Calculated properties

According to DFT-PBEsol, a Si monovacancy in alpha-molybdenum disilicide in #139 (remark: not checked against measurements) has a minimum principal component of the elastic dipole tensor (positive = expansive) of -10.7 eV, a median of the three elastic dipole tensor eigenvalues (positive when the crystal tends to expand) of -10.7 eV and a largest principal value of the elastic dipole tensor (positive for lattice expansion) of 10.8 eV.
According to DD-r2SCAN, the complex formed by Al substituting for Hf and an O monovacancy in ferroelectric orthorhombic hafnium oxide (lowest-energy structure taken separately for each charge) (remark: not checked against measurements) has a minimum eigenvalue of the elastic dipole tensor P(q = -1), electron chemical potential at the VBM (positive for a defect that expands the host) of -15.1 eV, a median eigenvalue of Pij for q = -1 and EF = Ev (positive = lattice expansion) of -11.5 eV and a largest eigenvalue of the defect force-dipole tensor at charge -1, with the Fermi level at the valence band edge (positive when the defect expands the lattice) of 0.0 eV.
According to DD-r2SCAN, a vacancy of Si in 3C-SiC in F-43m (in its lowest form at each charge) (remark: the same atoms are lower as another defect; not checked against measurements) has a minimum eigenvalue of the elastic dipole tensor P(q = +1), electron chemical potential at the VBM (positive for a defect that expands the host) of 2.4 eV, a median eigenvalue of Pij for q = +1 and EF = Ev (positive = lattice expansion) of 4.7 eV and a largest eigenvalue of the defect force-dipole tensor at charge +1, with the Fermi level at the valence band edge (positive when the defect expands the lattice) of 8.0 eV.
According to DFT-HSE06, Re substituting for Si in α-quartz silica in #154 (lowest-energy structure taken separately for each charge) (remark: the supercell may bias an open shell's anisotropy; not checked against measurements) has a minimum eigenvalue of the elastic dipole tensor P(q = +1), electron chemical potential at the VBM (positive for a defect that expands the host) of -0.9 eV, a median eigenvalue of Pij for q = +1 and EF = Ev (positive = lattice expansion) of 1.6 eV and a largest eigenvalue of the defect force-dipole tensor at charge +1, with the Fermi level at the valence band edge (positive when the defect expands the lattice) of 3.3 eV.
According to DD-r2SCAN, the Al self-interstitial in sapphire (alumina) (lowest-energy structure taken separately for each charge) (remark: not checked against measurements) has a minimum eigenvalue of the elastic dipole tensor P(q = +1), electron chemical potential at the VBM (positive for a defect that expands the host) of 30.8 eV, a median eigenvalue of Pij for q = +1 and EF = Ev (positive = lattice expansion) of 30.8 eV and a largest eigenvalue of the defect force-dipole tensor at charge +1, with the Fermi level at the valence band edge (positive when the defect expands the lattice) of 45.9 eV.
At the DFT-HSE06 level, the complex formed by C substituting for O and F substituting for O in bixbyite indium oxide (lowest-energy structure taken separately for each charge) (remark: the pair may not be bound; not checked against measurements) shows a minimum eigenvalue of the elastic dipole tensor P(q = +3), electron chemical potential at the VBM (positive for a defect that expands the host) of 10.2 eV, a median eigenvalue of Pij for q = +3 and EF = Ev (positive = lattice expansion) of 19.3 eV and a largest eigenvalue of the defect force-dipole tensor at charge +3, with the Fermi level at the valence band edge (positive when the defect expands the lattice) of 22.6 eV.
According to DFT-r2SCAN, Al on Ga's site next to interstitial O in InGaZnO4 in P2/m (with its cations ordered, in its lowest form at each charge) (remark: not checked against measurements) has a minimum principal component of the elastic dipole tensor for q = 0 (positive = expansive) of 3.2 eV, a second-largest principal component of the elastic dipole tensor for charge state 0 (positive if the defect expands the lattice) of 3.4 eV and a highest principal component of the elastic dipole tensor, P_max (charge state 0, positive for expansion of the host) of 13.5 eV.
According to DFT-HSE06, Cr substituting for Si in β-silicon nitride (lowest-energy structure taken separately for each charge) (remark: the supercell may bias an open shell's anisotropy; not checked against measurements) has a minimum principal component of the elastic dipole tensor for q = 0 (positive = expansive) of 4.8 eV, a second-largest principal component of the elastic dipole tensor for charge state 0 (positive if the defect expands the lattice) of 8.0 eV and a highest principal component of the elastic dipole tensor, P_max (charge state 0, positive for expansion of the host) of 9.4 eV.
At the DFT-HSE06 level, Mn substituting for Si in disilicon dinitride oxide (Si2N2O) in #36 (lowest-energy structure taken separately for each charge) (remark: the supercell may bias an open shell's anisotropy; not checked against measurements) shows a minimum principal component of the elastic dipole tensor for q = 0 (positive = expansive) of 0.7 eV, a second-largest principal component of the elastic dipole tensor for charge state 0 (positive if the defect expands the lattice) of 2.7 eV and a highest principal component of the elastic dipole tensor, P_max (charge state 0, positive for expansion of the host) of 8.5 eV.
According to DD-r2SCAN, substitutional Pd in silicon (Si) (lowest-energy structure taken separately for each charge) (remark: the spin is unsure) has a minimum principal component of the elastic dipole tensor for q = 0 (positive = expansive) of -6.3 eV, a second-largest principal component of the elastic dipole tensor for charge state 0 (positive if the defect expands the lattice) of -6.1 eV and a highest principal component of the elastic dipole tensor, P_max (charge state 0, positive for expansion of the host) of 8.6 eV.
According to DD-r2SCAN, a vacancy of O next to a vacancy of Zn in wurtzite ZnO in P63mc (in its lowest form at each charge) (remark: not checked against measurements) has a minimum principal component of the elastic dipole tensor for q = 0 (positive = expansive) of 6.8 eV, a second-largest principal component of the elastic dipole tensor for charge state 0 (positive if the defect expands the lattice) of 8.2 eV and a highest principal component of the elastic dipole tensor, P_max (charge state 0, positive for expansion of the host) of 8.5 eV.
At the DFT-PBEsol level, Ti in an interstitial position in β-gallium oxide in #12 (lowest-energy state along the hop path) (remark: a rival form or path lies close; not checked against measurements) shows a minimum eigenvalue of the elastic dipole tensor P(q = +4), electron chemical potential at the VBM (positive for a defect that expands the host) of 1.1 eV, a median eigenvalue of Pij for q = +4 and EF = Ev (positive = lattice expansion) of 16.4 eV and a largest eigenvalue of the defect force-dipole tensor at charge +4, with the Fermi level at the valence band edge (positive when the defect expands the lattice) of 27.3 eV.